Calculations on the band of the Si-H stretch of SiH2 bonded to Cl and Ge (2 modes per cell) at the reacting site after the step SiH2Cl2(g) → SiH2Cl* + Cl* (at neighbouring atoms of two dimers in one row (bare Ge and bare Ge)) on otherwise H-covered Si(001)-2×1 (2.4 nm² cell) with PBEsol (remark: not checked against measurements; the product may have lower forms; rough, from few k-points) yield an absolute IR intensity A per cell (E ∥ surface, both directions summed) of 160 km/mol. With PBEsol, we obtain for the band of the Si-O stretch of O bonded to Hf and Si (mixed with the Hf-O stretch of O bonded to Hf and Si; motion of the slab's own bonds; one mode per cell) at the reacting site after the step O-H* + HfCp(NMe2)3 → O-Hf(C5H5)(NMe2)2* + HNMe2 on α-cristobalite SiO2(101) with 4.9 single silanols per nm² (1.6 nm² cell) (remark: not checked against measurements; the product may have lower forms; rough, from few k-points) an absolute IR intensity A per cell (E ∥ surface, both directions summed) of 250 km/mol.